Simulation summary

Compound	System	Functional	Shortest Al–Ru bond length [Å]	max. Al-Ru bond distance [Å]	Shortest Al–Al bond length [Å]	Maximum Al–Al bond length [Å]	Substrate–adsorbate bond distance d(Al–O) [Å]
bare RuAl(110)	surface Al atom (bonded to 6 Ru and 3 Al, and to O of the adsorbate; level with the adsorbate-free surface's top heavy atom; one of 2 alike) beside intact adsorbed acetone, coverage 1.00 per nm²	r2SCAN+rVV10	2.54	2.68	2.91	3.01	2.05